DFT results

PbPt2S2Te (No. 115), under biaxial strain of +0.8% in the (100) plane by PET-OMAD-S (machine-learned potential) → volume per atom 24 Å³/atom